First-principles data

Crystal, Symmetry, Functional, Result, measured
potassium silver carbonate, "Ibca, no. 73", r²SCAN shifted to the HSE06 gap, refractive index at long wavelengths 1.81; electronic permittivity 3.28; refractive index at 589 nm 1.85; birefringence at long wavelengths 0.070; birefringence at 589 nm 0.069; Abbe number 25, -
vacancy-ordered double perovskite Rb2PdCl6, Fm-3m, r²SCAN+rVV10 shifted to the HSE06 gap, refractive index at long wavelengths 2.05; electronic permittivity 4.22; refractive index at 589 nm 2.24; onset of direct absorption at 1 per μm 2.82 eV; theoretical onset above band gap 0.56 eV; onset of direct absorption at 10 per μm 2.97 eV, -
Ag2AlSbS4, "P1, no. 1", r²SCAN shifted to the HSE06 gap, refractive index at long wavelengths 2.70; electronic permittivity 7.26; refractive index at 589 nm 3.06; birefringence at long wavelengths 0.349; birefringence at 589 nm 0.556; onset of direct absorption at 1 per μm 2.19 eV, -
HgAl2TeSe3, "P1, no. 1", r²SCAN+rVV10 shifted to the HSE06 gap, refractive index at long wavelengths 2.62; electronic permittivity 6.84; refractive index at 589 nm 2.90; birefringence at long wavelengths 0.101; birefringence at 589 nm 0.183; onset of direct absorption at 1 per μm 2.32 eV, -
Ba2(H2PO3)2(C2O4), "C2/c, no. 15", r²SCAN+rVV10 shifted to the HSE06 gap, refractive index at long wavelengths 1.65; electronic permittivity 2.72; refractive index at 589 nm 1.66; birefringence at long wavelengths 0.099; birefringence at 589 nm 0.106; Abbe number 63, -
CmS2Br2, "C2/m, no. 12", r²SCAN+rVV10 shifted to the HSE06 gap, refractive index at long wavelengths 2.04; electronic permittivity 4.18; refractive index at 589 nm 2.18; birefringence at long wavelengths 0.160; birefringence at 589 nm 0.203; onset of direct absorption at 1 per μm 2.29 eV, -
Sr2(AsO4)Br, Pbcm, r²SCAN shifted to the HSE06 gap, refractive index at long wavelengths 1.77; electronic permittivity 3.13; refractive index at 589 nm 1.79; birefringence at long wavelengths 0.028; birefringence at 589 nm 0.030; Abbe number 46, -
Ba5Zr2N6, "P-1, no. 2", r²SCAN shifted to the HSE06 gap, refractive index at long wavelengths 2.47; electronic permittivity 6.11; refractive index at 589 nm 2.68; birefringence at long wavelengths 0.086; birefringence at 589 nm 0.117; onset of direct absorption at 1 per μm 2.68 eV, -
C22H25NO5S, "P1, no. 1", r²SCAN+rVV10 shifted to the HSE06 gap, refractive index at long wavelengths 1.71; electronic permittivity 2.92; refractive index at 589 nm 1.74; birefringence at long wavelengths 0.150; birefringence at 589 nm 0.170; Abbe number 29, -
Cs2PbZr3O8, "R3m, no. 160", r²SCAN shifted to the HSE06 gap, refractive index at long wavelengths 1.94; electronic permittivity 3.77; refractive index at 589 nm 1.99; birefringence at long wavelengths 0.121; birefringence at 589 nm 0.131; Abbe number 28, -
boralsilite (Al16Si2B6O37), -, r²SCAN shifted to the HSE06 gap, refractive index at long wavelengths 1.60; electronic permittivity 2.55; refractive index at 589 nm 1.61; birefringence at long wavelengths 0.018; birefringence at 589 nm 0.019; Abbe number 89, -
Eu2GdSbO6, "I4/m, no. 87", r²SCAN shifted to the HSE06 gap, refractive index at long wavelengths 2.01; electronic permittivity 4.04; refractive index at 589 nm 2.09; birefringence at long wavelengths 0.036; birefringence at 589 nm 0.039; onset of direct absorption at 1 per μm 2.74 eV, -
SrAg2SnSeS3, "P1, no. 1", r²SCAN+rVV10 shifted to the HSE06 gap, refractive index at long wavelengths 2.56; electronic permittivity 6.55; refractive index at 589 nm 2.83; birefringence at long wavelengths 0.224; birefringence at 589 nm 0.359; onset of direct absorption at 1 per μm 2.25 eV, -
FeAs2O6, "C2/m, no. 12", r²SCAN+U shifted to the HSE06 gap, refractive index at long wavelengths 1.96; electronic permittivity 3.83; refractive index at 589 nm 1.99; birefringence at long wavelengths 0.073; birefringence at 589 nm 0.077; onset of direct absorption at 1 per μm 4.14 eV, -
RbTlRuBr6, "P312, no. 149", r²SCAN+rVV10 shifted to the HSE06 gap, refractive index at long wavelengths 2.58; electronic permittivity 6.67; birefringence at long wavelengths 0.836; birefringence at 589 nm 1.793; onset of direct absorption at 1 per μm 1.38 eV; theoretical onset above band gap 0.16 eV, -
chalcopyrite BeSiAs2, -, r²SCAN shifted to the HSE06 gap, refractive index at long wavelengths 3.06; electronic permittivity 9.34; refractive index at 589 nm 3.35; birefringence at long wavelengths 0.004; birefringence at 589 nm 0.001; onset of direct absorption at 1 per μm 2.89 eV, -
thallium(I) iodide, "Cmcm, no. 63", r²SCAN+rVV10 shifted to the HSE06 gap, refractive index at long wavelengths 2.55; electronic permittivity 6.50; refractive index at 589 nm 2.79; birefringence at long wavelengths 0.099; birefringence at 589 nm 0.147; onset of direct absorption at 1 per μm 2.71 eV, "refractive index = 2.78 (at 589 nm, 298 K), electronic permittivity = 7.7 (square of refractive index, labelled sodium D line)"
WMoTe4, "Cmm2, no. 35", r²SCAN+rVV10 shifted to the HSE06 gap, refractive index at long wavelengths 3.76; electronic permittivity 14.1; refractive index at 589 nm 4.54; birefringence at long wavelengths 0.831; birefringence at 589 nm 1.093; onset of direct absorption at 1 per μm 1.45 eV, -
Li2PbMnF6, "R3, no. 146", r²SCAN+U shifted to the HSE06 gap, refractive index at long wavelengths 1.64; electronic permittivity 2.68; refractive index at 589 nm 1.66; birefringence at long wavelengths 0.009; birefringence at 589 nm 0.008; Abbe number 46, -
CaIn2P2, "R-3m, no. 166", r²SCAN+rVV10 shifted to the HSE06 gap, refractive index at long wavelengths 3.17; electronic permittivity 10.1; refractive index at 589 nm 3.71; birefringence at long wavelengths 0.193; birefringence at 589 nm 0.345; onset of direct absorption at 1 per μm 1.50 eV, -
HfTiCo2Sb2, "Pm, no. 6", r²SCAN shifted to the HSE06 gap, refractive index at long wavelengths 4.12; electronic permittivity 16.9; refractive index at 589 nm 6.31; birefringence at long wavelengths 0.011; birefringence at 589 nm 0.125; onset of direct absorption at 1 per μm 1.99 eV, -
Na2SnO3, C2/c, r²SCAN shifted to the HSE06 gap, refractive index at long wavelengths 1.77; electronic permittivity 3.12; refractive index at 589 nm 1.80; birefringence at long wavelengths 0.043; birefringence at 589 nm 0.047; Abbe number 35, -
CsNiI3, "P63/mmc, no. 194", r²SCAN+U+rVV10 shifted to the HSE06 gap, refractive index at long wavelengths 2.09; electronic permittivity 4.35; refractive index at 589 nm 2.21; birefringence at long wavelengths 0.024; birefringence at 589 nm 0.026; onset of direct absorption at 1 per μm 2.85 eV, -
Ca3VBr8, "R-3m, no. 166", r²SCAN+U+rVV10 shifted to the HSE06 gap, refractive index at long wavelengths 1.80; electronic permittivity 3.22; refractive index at 589 nm 1.83; birefringence at long wavelengths 0.034; birefringence at 589 nm 0.037; Abbe number 36, -